Br2CuFeI2 in #5; HSE06; heat of formation: -0.66 eV/atom
AlGa6Mg in #123, at 10 GPa; LDA; DOS within ~0.2 eV of EF: 0.342 states/eV per atom
LaO6OsRa2 in #225; r2SCAN; net spin moment: 0.30 μ_B/atom
Mg2N4SiSn in #121, at 3 GPa; r2SCAN; mean atomic volume: 11.8 Å^3/atom